gas-phase DEA channel Ir(NH2)2 + e⁻ → Ir(NH2)⁻ + NH2 by PBE0-D3(BJ)//ωB97X-D3(BJ) (remark: not checked against measurements) -> thermochemical threshold at 0 K 2.72 eV
gas-phase electron-impact dissociative ionization e + NbF5(OH2) → NbF5⁺ + H2O + 2e by PBE0-D3(BJ)//ωB97X-D3(BJ) (remark: not checked against measurements) -> thermochemical threshold at 0 K 13.87 eV
OH-terminated a-WO3 (4.1 OH/nm²) as a model for tungsten native oxide, full inhibitor layer of aniline (bound by aniline + OH* → C6H6N* + H2O), supercell area 1.46 nm², surface density 2.7 molecules per nm² by r²SCAN+rVV10 (remark: one patch of a glass that a learned potential made; this layer may not form) -> average nitrogen–tungsten distance for the bonds that attach the adsorbate to the surface 1.97 angstrom, mean fragment charge (Bader) for the largest adsorbed piece of a molecule -0.31 e, change in the surface-normal dipole moment per cell compared with the uninhibited surface, positive if its positive end is on the vacuum side 0.84 e Å
coherently strained Rh on Ir(110) by r²SCAN+rVV10 (remark: this method missed its lab check on wetting) -> formation energy per atom of monolayer 1 relative to the unstrained bulk metal (negative = wetting) -0.38 eV, formation energy per atom of monolayer 2 relative to the unstrained bulk metal -0.02 eV, formation energy per atom of monolayer 3 relative to the unstrained bulk metal -0.02 eV, excess surface energy of the monolayer-covered substrate over the bare substrate, bulk-metal reference -0.59 J m-2, energy released per atom on forming the first monolayer from free gas-phase atoms (positive if exothermic) 6.17 eV, ΔE_bury per atom (first ML beneath one substrate layer) 0.40 eV